First-principles data

[r²SCAN + spin-orbit coupling] AlIn2Sb3 (space group I-4m2, tetragonal), conduction electrons (remark: The undoped crystal's own electrons and holes change the coefficient by 10 μV/K or more up to 10¹⁸ per cm³ at 900 K, and the second set's often at heavier doping and lower temperature too. Those values hang on the gap, and on giving electrons and holes the same relaxation time. r2SCAN usually makes a gap too narrow. HSE06 gives these bands a gap of 0.70 eV): thermopower at 300 K for a doping level of 1e+18 cm⁻³ = -125 μV K⁻¹, thermopower at 300 K for a doping level of 1e+19 cm⁻³ = -64 μV K⁻¹, thermopower at 300 K for a doping level of 1e+20 cm⁻³ = -88 μV K⁻¹